r²SCAN, of the electrons alone, at long wavelengths gives CsLiWO4 (I-4) an index of refraction (n) of 1.569 and a linear birefringence of 0.001.